monoclinic Pd5Co2Fe (Pm, no. 6)
functional: MACE-MPA-0 (machine-learned potential)
formation energy from the elements: 0.0 eV/atom

calcite-type GaBO3, (0001) plane strained biaxially by +3%, remaining dimensions unchanged
functional: PBE
average in-plane stress (σ_xx + σ_yy)/2 (tensile > 0): 13.79 GPa

trigonal Ga2InAlO6 (P-3m1, no. 164)
functional: r2SCAN
formation energy from the elements: -2.2 eV/atom

MoCrS6 (Pm)
functional: HSE06
calculated minimum direct band gap: 0.953 eV